Calculated properties

According to LAK on r2SCAN geometries, the metal atom (of those within 4 Å) whose 1s level changes most at an O vacancy (charge +2) in low-density a-InGaZnO₄ (ρ = 5.53 g/cm³) (remark: such values missed their lab check; a learned potential made the glass; some sites include a lasting rearrangement of the glass) has a size of the quadrupole coupling C_Q of ⁶⁷Zn (mean over 9 sites where that is Zn) of 41.8 MHz, a size of the quadrupole coupling C_Q of ⁶⁷Zn (lowest of 9 sites where that is Zn) of 23.6 MHz, a size of the quadrupole coupling C_Q of ⁶⁷Zn (highest of 9 sites where that is Zn) of 54.9 MHz, a scatter (1σ) of the size of the quadrupole coupling C_Q of ⁶⁷Zn (over 9 sites where that is Zn) of 11.4 MHz, a size of the quadrupole coupling C_Q of ⁶⁷Zn (mean over the 6 sites where it's bonded to 3 O) of 48.9 MHz and a size of the quadrupole coupling C_Q of ⁶⁷Zn (mean over the 3 sites where it's bonded to 4 O) of 27.6 MHz.